First-principles data

At the r2SCAN+rVV10 level, an I atom (bonded to 3 Ir of the surface) of reacted HfI4 (split into HfI3 (on Ir) and I (on Ir)) on bare Ir(111) (coverage 0.98 per nm²) (remark: other products may be lower) shows a shortest bond length I-Ir (to the surface) of 2.69 Å, a longest bond length I-Ir (to the surface) of 2.73 Å and a height above the adsorbate-free surface's top heavy atom of 2.2 Å.